| crystal | space group | system | theory | remark | result |
|---|---|---|---|---|---|
| ordered Hf0.5Zr0.5O2 | Pc, No. 7 | fluorine–yttrium complex (F_O–Y_Hf), polar orthorhombic phase, Hf and Zr in alternate (001) planes, charge -1, spin 1/2, on the O site with 1 Hf and 2 Zr at a mean 2.11 Å, about C1 symmetry, nucleus: Zr with 7 O at 2.07 to 2.21 Å, 3.31 Å from the atom with the most spin | r²SCAN on HSE06 geometries | hardly checked against measurements for such a metal; this charge is never the stable one; the orbital term is left out, and may be large; the isotropic part lacks core polarization; in a test radical the isotropic part was over 25% off the all-electron value | axial ⁹¹Zr hyperfine coupling b (A∥ = a + 2b) -3.59 MHz |
| isolated Cu adatom on 2 ML of pseudomorphic Co on Rh(111) | - | - | r²SCAN+rVV10 | not checked against measurements; the search for paths was incomplete; a lower site may have been missed; the adatom is metastable, as it's lower once it enters or rearranges the surface; the added element's arrangement is assumed | hopping diffusion barrier in the easiest direction 0.119 eV; barrier for exchange with a surface atom 0.417 eV |
| zircon-type ZrSiO4 | - | hydrogen–hydrogen complex (H_i–H_i), charge +1, spin 1/2, about C1 symmetry, nucleus: Zr with 8 O at 2.16 to 2.49 Å, with the most spin | HSE06 | not checked against measurements; this charge is never the stable one | quadrupole coupling eQVzz/h of ⁹¹Zr -57.2 MHz; field-gradient asymmetry η 0.38 |
| reconstructed F-terminated a-Al2O3 surface | - | one impact of a neutral 25 eV Ar atom, incident along the normal, aimed at a point 0.1 Å from the highest atom, which is F, on a line that passes 0.07 Å from F 1.3 Å above the top and 0.98 Å from Al at the top, slab at 0 K | r²SCAN molecular dynamics | not checked against measurements; one trajectory, not a mean; a learned potential made the glass | number of the slab's bonds left broken (between the atoms that remain, after relaxing) 2; number of new bonds in the slab (between the atoms that remain, after relaxing) 3 |
| Ta/Mo(110) (single adatom, 3% biaxial tensile strain) | - | - | r²SCAN+rVV10 | - | distance to the nearest Mo atom (at its lowest site) 2.47 Å; height above the clean surface's outermost atom (at its lowest site) 1.82 Å; Bader charge (at its lowest site) 0.21 e; magnitude of its Hirshfeld spin moment (at its lowest site) 0.00 μB |
| zinc-blende GaAs | F-43m | Ga on As's site next to a vacancy of As, charge 0, spin 1/2, about C1 symmetry, nucleus: Ga with 3 As at 2.50 to 2.63 Å and 1 Ga at 2.80 Å, 5.2 Å from the atom with the most spin | r²SCAN on HSE06 geometries | - | net spin on the atom (in its Voronoi cell) -0.005 electrons |
| otherwise H-covered Ge(001)-2×1 | - | reaction SnH3* + H* → SnH2* + H2(g) (elimination from an adsorbed fragment; the group's H leaves with the other site's H) at neighbouring atoms of two dimers in one row (Ge-SnH3 and Ge-H), 2.56 nm² cell | HSE06-D3(BJ)//r²SCAN+rVV10 | not checked against measurements | reaction energy (to the separated products) 0.54 eV; reaction energy (to the adsorbed products, before desorption) 0.45 eV; desorption energy of the gaseous product 0.09 eV |
| low-density amorphous InGaZnO4 (5.53 g/cm³) | - | O atom (bonded to 1 In and 2 Ga; 2.84 Å from the defect) at an O vacancy with one H 2.6 Å away (charge -1; as H on metal; the missing O was bonded to 2 In and 1 Zn; the metals nearest to the vacant site are In at 1.5 Å, In at 1.9 Å, Zn at 3.3 Å, Zn at 3.4 Å and Zn at 3.5 Å) | r2SCAN | not checked against measurements; a learned potential made the glass; the structure isn't a minimum in HSE06; metals trap two of the electrons, and in HSE06 such forms are almost never as stable as charge +1; without the cell's charged background, about 0.2 eV higher per unit of positive charge; with the core hole its sign may differ | initial-state O 1s binding-energy shift (relative to its element's mean in the defect-free film) -0.10 eV; initial-state O 1s binding-energy shift (relative to the same atom without the defect) -0.02 eV |
| decomposition of adsorbed SiH(CH3)3 to adsorbed SiH(CH3)2 and adsorbed CH3 on Ru(0001) with 5.9 preadsorbed Cl atoms per nm² | - | 1.02 nm² cell | harmonic transition-state theory on RPBE//rev-vdW-DF2 | the barrier may be too high, as the path starts above the reactants' lowest state; only an estimate, as no saddle converged; may be too fast, as any rise to the separated fragments isn't counted; the reactant is unbound in this method, so this means little | log10 of the forward rate constant in s⁻¹ (200 °C) -2.6; log10 of the forward rate constant in s⁻¹ (300 °C) -0.2; log10 of the forward rate constant in s⁻¹ (400 °C) 1.4 |
| a-In–Ga–Zn–O with cation ratio In:Ga:Zn = 2:1:3 | - | O atom (neighbours Ga at 1.83 Å (which has 4 O), Zn at 1.91 Å (4 O), In at 2.08 Å (5 O)), defect-free, quenched sample 3 | r2SCAN | not checked against measurements; a learned potential made the glass | initial-state O 1s binding-energy shift (relative to its element's mean in the defect-free film) -0.08 eV |
| Ru at the coincidence interface of Rh(111) with N-terminated TiN(111) | - | one solute atom per 1.00 nm², matched at 16:13 surface cells, rotated by 13.9°, TiN strained by -0.4% and -0.4% | r2SCAN | not checked against measurements; an idealized interface, with no sites tried inside the TiN; the host has moments that may be an artifact | free-surface segregation energy from a substitutional site in bulk Rh (negative if bound) (solute on the TiN fracture surface) 0.84 eV |
| bare Ni(111) | - | ordered monolayer of the alcohol C4H10O (R-OH → RO* + ½ H2, R = butyl), 4.81 molecules per nm², 1 per cell | rev-vdW-DF2 | not checked against measurements; uncertain by about 0.2 μB | change in the ferromagnetic slab's spin moment on coating 0.1 μB per molecule |
| Mo3Al | Pm-3n, No. 223 | chromium diffusion via vacancies, on Mo's site, paired with a vacancy of Mo | optB86b-vdW on r²SCAN geometries | not checked against measurements | solute-vacancy binding energy (positive if they attract) 0.05 eV |
| surface step MoF2* + H* → MoF* + HF* on the Mo/Si-terminated (110) surface of tetragonal MoSi2 | - | - | optB88-vdW//rev-vdW-DF2 | the same calculation in rev-vdW-DF2 missed its lab check; the saddle is only one stage's, and another may be higher; DFT didn't follow the whole path | activation barrier from the separately adsorbed reactants 1.45 eV |
| a bilayer of GaSe-type Ga2SeTe (Se-Ga-Ga-Te from the bottom) on GaSe-type Ga2SeTe (Te-Ga-Ga-Se from the bottom) sliding from AbbA BccB to AbbA CaaC stacking | - | sites lettered from the bottom, anions in capitals | r²SCAN+rVV10 | not checked against measurements; the shear stress is rough | peak interlayer shear stress 294 MPa |
| a-In–Ga–Zn–O with cation ratio In:Ga:Zn = 1:4:1 | - | Ga atom (bonded to 4 O; 3.83 Å from the defect) at interstitial H (charge -1; as a hydroxyl; nearest metals Ga at 2.3 Å, Ga at 2.5 Å, Ga at 2.5 Å, Ga at 2.9 Å and In at 3.3 Å) | HSE06 on r²SCAN geometries | such values missed their lab check; a learned potential made the glass; metals trap two of the electrons, and in HSE06 such forms are almost never as stable as charge +1; includes a lasting rearrangement of the glass | quadrupole coupling C_Q of ⁷¹Ga 6.8 MHz |
| interstitial O near the interface of amorphous HfO2 on amorphous In2O3 | - | 3.4 Å into the amorphous HfO2 from interface 2, bonded to 3 Hf + 1 O at charge 0, bonded to 3 Hf at charge -2, Fermi level at the VBM of amorphous In2O3, against O2 molecules | HSE06 | one site in one model; its depth differs with its charge; not checked against measurements | formation energy (charge -2) 5.76 eV |
| reaction SiH3CH3* → CH3* + SiH3* on Si-terminated IrSi(011) (axes b < a < c) precovered with 4.4 PF3 per nm² | - | 1.57 nm² cell | harmonic transition-state theory on optB88-vdW//rev-vdW-DF2 | the same calculation in rev-vdW-DF2 missed its lab check on clean surfaces' barriers | log10 of the forward rate constant in s⁻¹ (200 °C) -10.3; log10 of the forward rate constant in s⁻¹ (300 °C) -6.7; log10 of the forward rate constant in s⁻¹ (400 °C) -4.2; log10 of the reaction probability per collision from the gas (300 °C, if the layer doesn't block it) -18.6 |
| α-quartz SiO2 | P3221 | Hf on Si's site next to Hf on Si's site, charge +1, spin 1/2, about C1 symmetry, nucleus: Hf with 6 O at 1.90 to 2.84 Å, part of the defect, 2.14 Å from the atom with the most spin | PBEsol on HSE06 geometries | the isotropic part lacks core polarization | isotropic ¹⁷⁷Hf hyperfine coupling a -29.5 MHz; axial ¹⁷⁷Hf hyperfine coupling b (A∥ = a + 2b) -0.17 MHz |
| β-Si3N4(0001) surface terminated with 6.0 NH2 and 6.0 NH per nm² | - | loss peak (mostly the N-H stretch of hydrogen-bonded NH2 bonded to Si) in the infrared difference spectrum (after less before, reacting groups only, field normal to the surface, 20 cm-1 line width) of the step N-HfCl(NH2)2* + NH3 → N-Hf(NH2)3* + HCl (earlier: HfCl4 binds at N-H and loses Cl as HCl, then NH3 replaces the grafted group's Cl with NH2, releasing HCl (twice)), 1.5 nm² cell | r²SCAN+rVV10 | such values missed their lab check in r2SCAN+rVV10; the product may have lower forms | harmonic wavenumber 3281 cm-1 |
| the reaction Si3H8* → SiH3SiH2SiH2* + H* on Si-terminated C54-TiSi2(111) precovered with 4.4 CH3CH(CH3)O per nm² | - | 1.36 nm² cell | optB88-vdW//rev-vdW-DF2 | the same calculation in rev-vdW-DF2 missed its lab check on clean surfaces' barriers; the layer has a lower arrangement that the search missed; the saddle has no imaginary mode on a rigid slab; the surface itself rearranges; counts from the reactant's rearranged layer; the top may be too high, as its layer is in a higher form than the reactant's; the search may have missed a lower arrangement of the layer; the barrier may be too low, as DFT didn't follow the whole path; it binds differently on the clean surface | energy of the transition state less that on the clean surface, both relative to the gas 2.20 eV |
| Rh(111)/double-layer graphene coincidence interface containing Ni | - | one solute atom per 0.81 nm², matched at 13:16 surface cells, rotated by 13.9°, graphene strained by -1.6% and -1.6% | RPBE+D4 | not checked against measurements; an idealized interface, with no sites tried inside the graphene; its dispersion energy is unsure; its electronic state is unsure | segregation energy from a substitutional site in bulk Rh (negative if bound) (most stable site) -0.06 eV |
| CuCl2(001) | - | reaction Cu* + 2 Cl* + CH3COOH(g) → Cu vacancy + CuCl(CH3COO)(g) + HCl(g) at a top Cu atom (originally bonded to 4 Cl), 1.67 nm² cell | rev-vdW-DF2//r²SCAN+rVV10 | r2SCAN+rVV10 missed its lab check on which materials etch; a lower magnetic state may exist; its electronic state is in doubt | overall reaction energy per atom removed 2.88 eV |
| bare W(110) | - | O atom (in C5H7CuO2; bonded to C and Cu) of the adsorbed product of the step Cu(acac)2 → Cu(acac)* + acac*, coverage 0.88 per nm² | r²SCAN ΔSCF on r²SCAN+rVV10 geometries | its lab check passed, but had no case like this; the product may have lower forms | core-level O 1s binding energy (from the Fermi level, calibrated to one measured line) 531.27 eV |
| 4H-SiC | - | substitutional sulfur on the carbon site, 4H polytype, charge +1, spin 1/2, on the hexagonal site of C, about Cs symmetry, nucleus: S with 4 Si at 2.18 to 2.31 Å, part of the defect, 2.31 Å from the atom with the most spin | PBEsol on HSE06 geometries | - | quadrupole coupling eQVzz/h of ³³S 4.39 MHz; net spin on the atom (in its Voronoi cell) 0.024 electrons |
| O/c-TaN(100) (cubic phase) with 5.2 O atoms nm⁻² adsorbed on the originally clean surface | - | removal of one surface atom as TaO2(g), 0.77 nm² cell | RPBE//r²SCAN+rVV10 | not checked against measurements; a rebuilt layer, which a real surface needn't reach; an upper bound; r2SCAN+rVV10's magnetism here may be an artefact; the starting surface has a lower form | removal energy (at the easiest site found, with any ligands taken from the surface) 7.24 eV |
| 2H-MoS2 | P63/mmc, No. 194 | tantalum–hydrogen complex (Ta_Mo–H_i), 2H polytype, at the measured lattice, charge 0, C2v symmetry, local vibrational mode: the highest of 4 | RPBE | - | harmonic wavenumber 1551 cm-1 |
| tetragonal GeO2 | - | arsenic–silicon complex (As_Ge–Si_Ge), charge 0, spin 1/2, about C2v symmetry, nucleus: O with 2 Ge at 1.86 to 1.88 Å and 1 As at 1.95 Å, 1.95 Å from the atom with the most spin, mean of 2 alike | HSE06 | this charge is never the stable one | isotropic ¹⁷O hyperfine coupling a -116 MHz; axial ¹⁷O hyperfine coupling b (A∥ = a + 2b) -11.3 MHz; quadrupole coupling eQVzz/h of ¹⁷O 8.15 MHz; field-gradient asymmetry η 0.19; net spin on the atom (in its Voronoi cell) 0.073 electrons; net s spin on the atom (in its PAW sphere) 0.013 electrons |
| monolayer AlTe isostructural with GaSe, on a monolayer of polar In2S3 isostructural with α-In2Se3 | - | 1×1 on 1×1 cells, the polar layer strained to fit, the polar layer's dipole towards GaSe-type AlTe, which lies on its fourfold side | HSE06 on r²SCAN+rVV10 geometries | not checked against measurements | valence band offset (GaSe-type AlTe's edge minus the polar layer's) 0.357 eV; valence band edge of GaSe-type AlTe relative to the vacuum below the polar layer -7.389 eV; conduction band offset (GaSe-type AlTe's edge minus the polar layer's) 0.921 eV; conduction band edge of GaSe-type AlTe relative to the vacuum below the polar layer -5.104 eV |
| amorphous Ga2O3 | - | O atom (bonded to 3 Ga at 1.81 to 1.93 Å), defect-free, quenched sample 8 | LAK on r²SCAN geometries | such values missed their lab check; a learned potential made the glass | quadrupole coupling C_Q of ¹⁷O 4.70 MHz |
| wurtzite GaN | - | aluminum–cadmium complex (Al_Ga–Cd_Ga), charge 0, spin 1/2, about Cs symmetry, nucleus: Cd with 4 N at 2.14 to 2.26 Å, part of the defect, 2.26 Å from the atom with the most spin | HSE06 | the isotropic part lacks core polarization | isotropic ¹¹¹Cd hyperfine coupling a 419 MHz; axial ¹¹¹Cd hyperfine coupling b (A∥ = a + 2b) -48.2 MHz |
| amorphous In-Ga oxide (In:Ga = 1:5) | - | O atom (bonded to 2 Ga; 4.00 Å from the defect) at an O vacancy (charge 0; the missing O was bonded to 4 Ga; nearest metals Ga at 1.9 Å, Ga at 1.9 Å, Ga at 2.4 Å, Ga at 2.8 Å and Ga at 3.1 Å) | r2SCAN | such values missed their lab check; a learned potential made the glass; includes a lasting rearrangement of the glass; the sign means little, as η is near 1 | quadrupole coupling C_Q of ¹⁷O 3.64 MHz; field-gradient asymmetry η 1 |